At the MACE-MPA-0 (machine-learned potential) level, tetragonal CuMn₇C₂ (#123) shows a frequency of the lowest Γ-point optical mode (negative values denote imaginary frequencies) of 21.15 1/cm.

At the DFT (LDA) level, orthorhombic BN (#42) (-1.2% biaxial strain in the (010) plane) shows a frequency of the lowest Γ-point optical mode (negative values denote imaginary frequencies) of 719.0 1/cm.

According to DFT-PBE, trigonal Al₂NP (#156) (-1% biaxial strain in the (11-20) plane) has a frequency of the lowest Γ-point optical mode (negative values denote imaginary frequencies) of 144.6 1/cm.

At the MACE-MPA-0 (machine-learned potential) level, rhombohedral GaAs (#166) shows a frequency of the lowest Γ-point optical mode (negative values denote imaginary frequencies) of 52.85 1/cm.

At the DFT-PBEsol level, antifluorite Mg₂Pb (+1% uniaxial strain along [110]) shows a frequency of the lowest Γ-point optical mode (negative values denote imaginary frequencies) of 169.2 1/cm.

At the DFT-PBEsol level, cubic Si (#206) shows a frequency of the lowest Γ-point optical mode (negative values denote imaginary frequencies) of 148.5 1/cm.

According to DFT-PBEsol, Co4GeSi3 (R3) (+1% uniaxial strain along [0001]) has a frequency of the lowest Γ-point optical mode (negative values denote imaginary frequencies) of 181.7 1/cm.

According to PET-OMat-S+D3(BJ) (machine-learned potential), tetragonal Ga₂S₂Te (#109) (at 1 GPa) has a frequency of the lowest Γ-point optical mode (negative values denote imaginary frequencies) of 39.25 1/cm.

According to PET-OMat-S (machine-learned potential), trigonal CuBiTe₂ (#156) has a frequency of the lowest Γ-point optical mode (negative values denote imaginary frequencies) of 12.87 1/cm.

According to PET-OMat-S (machine-learned potential), Zn2SSe (P3m1) (+1.5% uniaxial strain along [11-20], other dimensions held) has a frequency of the lowest Γ-point optical mode (negative values denote imaginary frequencies) of 62.45 1/cm.

According to Tersoff (force field), Ge7Si (P3m1) has a frequency of the lowest Γ-point optical mode (negative values denote imaginary frequencies) of 74.57 1/cm.

According to MACE-MPA-0 (machine-learned potential), beta-Sn₃N₄ has a frequency of the lowest Γ-point optical mode (negative values denote imaginary frequencies) of -47.01 1/cm.

At the DFT-PBEsol level, In2AsP (P-4m2) shows a frequency of the lowest Γ-point optical mode (negative values denote imaginary frequencies) of 55.47 1/cm.

At the DFT-PBE level, α-LiAlO₂ shows a frequency of the lowest Γ-point optical mode (negative values denote imaginary frequencies) of 235.8 1/cm.

At the DFT (r2SCAN) level, Ta3Mo3N4 (P4mm) (+1% uniaxial strain along [110], other dimensions held) shows a frequency of the lowest Γ-point optical mode (negative values denote imaginary frequencies) of 68.23 1/cm.

At the PET-OMAD-S (machine-learned potential) level, orthorhombic PbZnSTe (#59) shows a frequency of the lowest Γ-point optical mode (negative values denote imaginary frequencies) of -25.47 1/cm.